{"compound": "Ru(dmpd)2 adsorbed on Ru(10-11)", "system": "dmpd: 2,4-dimethylpentadienyl", "method": "optB88-vdW//rev-vdW-DF2", "remark": "the same calculation in rev-vdW-DF2 missed its lab check", "adsorption energy (negative values indicate binding) [eV]": -1.23, "formation energy E_f with respect to solid ruthenium and gaseous CH4 and H2 [eV]": 12.71}
{"compound": "amorphous HfO2 with 6.7 OH per nm²", "system": "reaction [C4H10N]* + HfCp(NMe2)3 → NMe2* + [C4H10N]Hf(C5H5)(NMe2)2 (HfCp(NMe2)3 = (cyclopentadienyl)tris(dimethylamido)hafnium) at a full inhibitor layer of butylamine (bound by BuNH2 + OH* → C4H10N* + H2O; 4.2 per nm²), less one molecule per cell,, 1.19 nm² cell, gas at 10 Pa", "method": "transition-state theory on r2SCAN+rVV10", "remark": "not checked against measurements; from a constrained structure, not a true saddle; one patch of a glass that a learned potential made; the constraint may raise the top; with estimated vibrations", "Arrhenius parameter E_a for the rate constant from the adsorbed state at 250 °C [eV]": 1.28, "log10 of the pre-exponential factor for the reaction from the adsorbed state in s⁻¹ at 250 °C": 8.1, "decadic logarithm of the rate coefficient in s⁻¹ for reaction out of the adsorbed state at 250 °C": -4.2, "log10 of the fraction of impinging molecules that react at 250 °C": -16.6}
{"compound": "hydroxylated bixbyite In2O3(111), with 3.4 bridging OH per nm²", "system": "Cl atom (in ClMoO2; bonded to Mo) of the adsorbed product of the step O-H* + MoO2Cl2 → O-MoO2Cl* + HCl, coverage 0.56 per nm²", "method": "r2SCAN on r2SCAN+rVV10 geometries", "remark": "the product may have lower forms", "net Bader charge of the chlorine atom in the ground state [e]": -0.52, "QTAIM charge of Cl in the presence of the core hole, including the hole's charge [e]": 0.13, "increase in the adsorbate's Bader electron population with the core hole (an overestimate of the charge transfer)": 0.29}
{"compound": "Cl on O's site in amorphous In-Ga oxide (In:Ga = 2:1)", "system": "mean over sites", "method": "DFT (r2SCAN)", "remark": "a learned potential made the glass; not checked against measurements; some sites trap no further electrons; some of its traps are shallow in r2SCAN, and may ionise in a larger cell", "(1+/1-) defect level below the bottom of the conduction band [eV]": -1.21}
{"compound": "α-quartz SiO2", "space_group": "P3221", "system": "As on Si's site next to Mg on Si's site, charge 0, spin 1/2, about C1 symmetry, nucleus: O with 1 Si at 1.61 Å and 1 Mg at 1.87 Å, 2.57 Å from the atom with the most spin", "method": "hybrid DFT (HSE06)", "remark": "HSE06, which gave the structure, may spread the hole too far", "¹⁷O A-tensor eigenvalue of smallest magnitude [MHz]": 19.7, "oxygen-17 hyperfine interaction tensor eigenvalue with the middle absolute value [MHz]": 20.7, "largest-magnitude principal value of the ¹⁷O hyperfine tensor [MHz]": -162, "core spin-polarisation contribution to A_iso(¹⁷O) [MHz]": 50.8}
{"compound": "clean 2×1-reconstructed Si(001) surface", "system": "band of the symmetric B-H stretch of BH2 bonded to two Ge (one mode per cell) at the reacting site after the step BH3(g) → BH2* + H* (at the two atoms of one dimer (bare Ge and bare Ge)), supercell cross-section 2.4 nm²", "method": "rev-vdW-DF2", "remark": "the product may have lower forms", "average bond length for the stretching mode [Å]": 1.206}
{"compound": "RhAl", "space_group": "Pm-3m", "system": "B trapped at a vacancy of Rh, B next to 8 Al and 6 Rh, including the vacancy's formation, B taken from α-rhombohedral B, removed Rh referred to the pure element", "method": "DFT (r2SCAN)", "remark": "not checked against measurements", "solution energy without ZPE correction [eV]": 4.59}
{"compound": "M-phase (P21/c) ZrO2 (110) film with 8 layers of metal ions and vacuum on both sides", "system": "clean slab with optimized in-plane lattice vectors, areas as cleaved", "method": "PBEsol on r2SCAN+rVV10 geometries", "remark": "not checked against measurements", "E_surf (mean of both faces) [J/m²]": 1.34, "ΔE_tot w.r.t. the bulk P21/c phase [meV per cation]": 403.4, "absolute vacuum-level difference between the two surfaces [eV]": 0.00}
{"compound": "pristine W(110)", "system": "reaction HfCl4 → HfCl3* + Cl* at a full inhibitor layer of benzaldehyde (bound by benzaldehyde → C7H5O* + ½ H2; 2.0 per nm²), 10 Pa gas pressure, 1.48 nm² cell", "method": "transition-state theory on rev-vdW-DF2//r2SCAN+rVV10", "remark": "not checked against measurements; from a constrained structure, not a true saddle; the inhibitors move aside, over an unknown barrier; with estimated vibrations", "decadic logarithm of the rate coefficient in s⁻¹ for reaction out of the adsorbed state at 250 °C": 12.2}
{"compound": "wurtzite GaN", "space_group": "P63mc", "system": "Zn on Ga's site, charge 0, spin 1/2, about Cs symmetry, nucleus: Ga with 4 N at 1.92 to 1.96 Å, 3.28 Å from the atom with the most spin", "method": "DD-PBE0 on HSE06 geometries", "⁶⁹Ga quadrupolar coupling constant C_Q [MHz]": -7.42, "net spin within the atom's Voronoi cell [electrons]": 0.000}
{"compound": "Mg-Ti co-doped wurtzite AlN with 16.7% Mg and 16.7% Ti on the cation sites", "system": "(0001) film, in-plane biaxial strain -1%, a single quasi-random Al32Mg8Ti8N48 configuration", "method": "DFT (PBEsol)", "remark": "the same calculation in r2SCAN+rVV10 missed its lab check", "ordinary component of the high-frequency dielectric tensor, E ⊥ c": 5.39, "ion-clamped dielectric constant parallel to c": 5.76}
{"compound": "bare NiSi(010), in the setting Pnma, whose b is the shortest axis", "system": "surface Si atom (bonded to 4 Ni and Si, and to Zn of the adsorbate; 0.2 Å above the adsorbate-free surface's top heavy atom; one of 2 alike) beside reacted ZnMe2 (split into CH3Zn (on Ni and Si) and CH3 (on Si)), coverage 0.89 per nm²", "method": "r2SCAN+rVV10", "remark": "the thin slab distorts; the surface is metastable, as it has a lower form; other products may be lower", "shortest Si-Ni bond distance [Å]": 2.26, "longest Si-Ni bond distance [Å]": 2.53, "Si–Si bond length [Å]": 2.50, "Si–Zn bond length to the adsorbate [Å]": 2.37}
{"compound": "two-atom system of uncharged Sc and Ga in free space", "system": "lowest-lying electronic state obtained", "method": "scalar-relativistic r2SCAN", "ε_HOMO(R = 0.5 Å) [eV]": -3.75, "ε_HOMO(R = 0.6 Å) [eV]": -3.37, "ε_HOMO(R = 0.7 Å) [eV]": -3.82, "ε_HOMO(R = 0.8 Å) [eV]": -3.72, "ε_HOMO(R = 0.9 Å) [eV]": -3.30, "ε_HOMO(R = 1 Å) [eV]": -2.82}
{"compound": "amorphous InGaZnO_x (In/Ga/Zn molar ratio 3/2/1)", "system": "O atom (bonded to 2 Ga and 2 Zn; 3.97 Å from the defect) at an O vacancy (charge +2; the missing O was bonded to 4 In; nearest metals In at 2.4 Å, In at 2.6 Å, In at 2.6 Å, In at 2.7 Å and Ga at 3.8 Å)", "method": "DFT (r2SCAN)", "remark": "such values missed their lab check; a learned potential made the glass", "¹⁷O quadrupolar coupling constant C_Q [MHz]": -2.62, "quadrupole asymmetry parameter η": 0.41}
{"compound": "elementary step cyclo[CH(SiH2)CHCHCHCH]_ads → Cp_ads + SiH2_ads at the silicon-terminated NiSi2(111) surface", "method": "rev-vdW-DF2", "breaking Si-C bond distance at the TS [Å]": 2.51, "magnitude of the TS imaginary frequency with the slab atoms held fixed [cm-1]": 196, "transition-state net Bader charge of the adsorbate [e]": -0.54, "change in forward activation energy on including zero-point energy [eV]": -0.07}
{"compound": "methylated silica glass (SiCOH) with equal numbers of methyl groups and Si atoms (simulation cell Si22C22O33H66)", "system": "reaction Si-CH3 + HCl → Si-Cl + CH4 of one molecule with one Si-CH3 bond, site selected as typical, Si–C distance 1.84 Å, first shell of 3 O and 1 C for the attacked Si, 3 H and 1 Si for the leaving C, Si–C–neighbor angles 110°, 111°, 112°", "method": "transition-state theory on r2SCAN+rVV10", "remark": "not checked against measurements; the glass is a bond-switching model; no tunnelling or back reaction", "lg A at 900 °C (prefactor A in s⁻¹, incl. ZPVE contribution)": 11.8}
{"compound": "initially bare Si0.5Ge0.5(100), with buckled dimers (p(2×2)), after adsorbing 0.8 HCl per nm²", "system": "1.23 nm^2 surface supercell", "method": "r2SCAN+rVV10", "remark": "one random arrangement of the alloy", "⟨q_Bader⟩ before modification, surface Si sites taking up 1 added Cl [e]": 0.21, "⟨q_Bader⟩ after modification, surface Si coordinated by 1 added Cl [e]": 0.93, "d_bb(Si–Ge), mean over intact back bonds, before modification, surface Si bonded to 1 added Cl [Å]": 2.392, "mean Si–Ge back-bond length after modification, intact back bonds of surface Si bonded to 1 added Cl [Å]": 2.414}
{"compound": "gaseous Nb(SiH3)Cl4⁺", "system": "doublet, rearranged, cation of: tetrachloro(silyl)niobium", "method": "ωB97X-D3(BJ)", "Nb–Si interatomic distance [Å]": 3.829, "shortest Nb–Cl distance [Å]": 2.213}
{"compound": "decomposition of surface-bound SiHF3 to surface-bound SiF3 and hydrogen adatom on Mo(111)", "method": "harmonic transition-state theory on r2SCAN+rVV10//rev-vdW-DF2", "remark": "the same calculation in rev-vdW-DF2 missed its lab check on barriers; it probably has a faster way to split; no saddle was found on the path", "lg(k_fwd/s⁻¹) at 200 °C": 11.8, "lg(k_fwd/s⁻¹) at 300 °C": 12.1, "lg(k_fwd/s⁻¹) at 400 °C": 12.3, "log10 of the reverse rate constant in s⁻¹ at 300 °C, per site at unit coverages": -6.5, "log10 of the fraction of gas-phase collisions with the surface that lead to reaction at 300 °C": -0.1}
{"compound": "the fcc Rh(111) / 1 atomic plane of hcp Ru(0001) / fcc Rh(111) junction", "system": "listed from the bottom up, strained by up to 0.4%, close-packed rows parallel, the two leads twinned", "method": "DFT (r2SCAN)", "remark": "an idealized interface", "net Bader charge of the lower Rh normalized to interface area [e/nm²]": -1.0, "Bader charge per area on the Ru (positive = electron loss) [e/nm²]": 2.1, "top Rh net Bader charge per unit interface area [e/nm²]": -1.0}
{"compound": "Ta2Se", "space_group": "P4/nmm", "system": "DFT-r2SCAN optimised crystal structure", "method": "LAK", "remark": "without dispersion, so weakly bound layers or chains may lie too far apart", "⟨v_F⟩ [×10⁵ m/s]": 3.31}
{"compound": "KSn2", "space_group": "P63/mmc", "system": "DFT-r2SCAN optimised crystal structure", "method": "hybrid DFT (HSE06)", "specific Sharvin conductance, (0001) plane [×10¹⁵ S/m²]": 0.374, "specific Sharvin conductance, (10-10) plane [×10¹⁵ S/m²]": 0.424, "specific Sharvin conductance, (11-20) plane [×10¹⁵ S/m²]": 0.446, "specific Sharvin conductance, (10-11) plane [×10¹⁵ S/m²]": 0.447}
{"compound": "gas-phase reaction [MoMe5]2 → 2 MoMe5", "method": "r2SCAN-D4//PBE0-D3(BJ)", "remark": "not checked against measurements; a ground state's spin is unsure; the dimer is a loose pair", "reaction enthalpy for dissociation at 298 K [kJ/mol]": 10.9}
{"compound": "amorphous TiO2 with 4.1 OH/nm²", "system": "bis(acetylacetonato)dioxomolybdenum adsorbed, simulation cell cross-section 1.46 nm²", "method": "rev-vdW-DF2//r2SCAN+rVV10", "remark": "not checked against measurements; a lower, reacted state exists; one patch of a glass that a learned potential made", "energy of molecular adsorption, with negative values meaning bound [eV]": -1.52}
{"compound": "cadmium-doped wurtzite ZnO (4.17% of cation sites)", "system": "fully relaxed, single Zn46Cd2O48 SQS", "method": "DFT-LDA", "remark": "not checked against measurements", "unit-cell parameter a [Å]": 3.202, "lattice constant c [Å]": 5.173}
{"compound": "H interstitial near the amorphous Al2O3/amorphous In3GaZn2O8 interface", "system": "depth of 3.2 Å in amorphous Al2O3 from interface 1, 1 O neighbor(s) in charge state +1, 2 Al and 1 Zn neighbor(s) in charge state -1", "method": "hybrid DFT (HSE06)", "remark": "one site in one model; a metastable level; its depth differs with its charge; this method missed its lab check", "0/-1 trap level above the valence band edge of amorphous In3GaZn2O8 [eV]": 2.23, "(0/-1) charge transition level below the CBM of amorphous In3GaZn2O8 [eV]": 0.03, "0/-1 trap level above the valence band edge of amorphous Al2O3 [eV]": 2.22, "(0/-1) charge transition level below the CBM of amorphous Al2O3 [eV]": 3.22}
{"compound": "ion-pair production in the gas phase (e + CHBr → CH⁺ + Br⁻ + e)", "method": "ωB97M-V//ωB97X-D3(BJ)", "remark": "not checked against measurements; a ground state's spin is unsure", "thermochemical reaction threshold ΔE(0 K) [eV]": 10.74}
{"compound": "4H-SiC", "space_group": "P63mc", "system": "boron interstitial defect, μ_tot(q = 0) = 1 μB, μ_tot(q = -1) = 0 μB", "method": "DD-r2SCAN", "remark": "one charge is never the lowest (negative U); such values missed their lab check", "optical ionization energy (vertical) for electron detrapping from charge -1 [eV]": 1.79, "vertical PL energy, valence band hole captured by the defect at q = -1 [eV]": 1.71, "Franck-Condon photoionization energy for hole release from charge 0 [eV]": 3.46}
{"compound": "Zn(Me-amd) adsorbed on Rh(111)", "system": "Me-amd: N,N'-dimethylacetamidinate", "method": "RPBE//rev-vdW-DF2", "remark": "the same calculation in rev-vdW-DF2 missed its lab check", "E_form using solid Zn and CH4, NH3 and H2 gases as references [eV]": 5.05}
{"compound": "CCO/Pt(111)", "method": "optB88-vdW//rev-vdW-DF2", "remark": "the same calculation in rev-vdW-DF2 missed its lab check", "formation energy relative to CH4(g), H2O(g) and H2(g) [eV]": 2.95}
{"compound": "5-coordinated surface site of GaF3 (01-12)", "system": "reaction Ga* + 3 F* + HCOOH(g) → Ga vacancy + GaF2(HCOO)(g) + HF(g) at a top Ga atom (originally bonded to 5 F), 2.01 nm^2 surface supercell", "method": "r2SCAN+rVV10", "remark": "this method missed its lab check on which materials etch", "overall reaction energy per atom removed [eV]": 4.29}
{"compound": "BAs", "space_group": "F-43m", "system": "intrinsic SF on (111), ε_xx = ε_yy = −2%, with x and y in the plane", "method": "HSE06 on r2SCAN geometries", "remark": "not checked against measurements", "fault energy per unit area [mJ/m²]": 11.2}